First-principles data

1. MnFeSn4 (I422), substitutional Re impurity at the Mn site (Re_Mn), 1 out of 4: PBEsol+DMFT largest lasting moment of a d shell in the paramagnet 3.002 μB, largest instantaneous moment of a d shell 3.273 μB
2. V3Al (Pm-3n), Fe substituting for Al, 1 in 8: PBEsol+DMFT largest lasting moment of a d shell in the paramagnet 0.433 μB, largest instantaneous moment of a d shell 1.945 μB
3. BaYMnS4 (P21/m): PBEsol+DMFT largest lasting moment of a d shell in the paramagnet 3.616 μB, largest instantaneous moment of a d shell 3.778 μB
4. Y5Mo2S12 (C2/m): PBEsol+DMFT largest lasting moment of a d shell in the paramagnet 0.388 μB, largest instantaneous moment of a d shell 1.755 μB, mass enhancement of the quasiparticles 1.239
5. NiWO4 (P2/c), P substituting for Ni, 1 in 4: PBEsol+DMFT (remark: not the ground state) largest lasting moment of a d shell in the paramagnet 1.873 μB, largest instantaneous moment of a d shell 1.914 μB
6. Ba2TiMoO6 (I4/mmm): PBEsol+DMFT largest lasting moment of a d shell in the paramagnet 1.374 μB, largest instantaneous moment of a d shell 2.008 μB
7. LaCrP2O8 (P-3): PBEsol+DMFT largest lasting moment of a d shell in the paramagnet 2.944 μB, largest instantaneous moment of a d shell 3.075 μB
8. Co5NiIn2 (I4/mmm): PBEsol+DMFT largest lasting moment of a d shell in the paramagnet 1.064 μB, largest instantaneous moment of a d shell 1.641 μB, mass enhancement of the quasiparticles 3.278
9. kusachiite (copper bismuth oxide): PBEsol+DMFT (remark: not the ground state) largest lasting moment of a d shell in the paramagnet 0.808 μB, largest instantaneous moment of a d shell 0.926 μB
10. TaCo2 (Fd-3m), substitutional Mo impurity at the Ta site (Mo_Ta), 1 out of 8: PBEsol+DMFT largest lasting moment of a d shell in the paramagnet 0.244 μB, largest instantaneous moment of a d shell 1.781 μB
11. Cr2FeRhN (P4/mmm): PBEsol+DMFT largest lasting moment of a d shell in the paramagnet 0.780 μB, largest instantaneous moment of a d shell 2.194 μB
12. TaCoCuAl (F-43m), Ir substituting for Co, 1 in 8: PBEsol+DMFT largest lasting moment of a d shell in the paramagnet 0.139 μB, largest instantaneous moment of a d shell 1.431 μB
13. TiPtSe3Te (P3m1), neutral H in an interstitial position (H_i), simulation box of 24 atoms: PBEsol+DMFT largest lasting moment of a d shell in the paramagnet 0.329 μB, largest instantaneous moment of a d shell 1.509 μB
14. WV2IrO8 (Imm2), neutral vacant O site (Va_O) (site 2 of 4), simulation box of 36 atoms: PBEsol+DMFT largest lasting moment of a d shell in the paramagnet 1.975 μB, largest instantaneous moment of a d shell 2.289 μB
15. Fe3PtNi2 (Pmma): PBEsol+DMFT largest lasting moment of a d shell in the paramagnet 2.359 μB, largest instantaneous moment of a d shell 2.664 μB
16. Cr3Si4 (I4/mmm): PBEsol+DMFT largest lasting moment of a d shell in the paramagnet 0.164 μB, largest instantaneous moment of a d shell 1.889 μB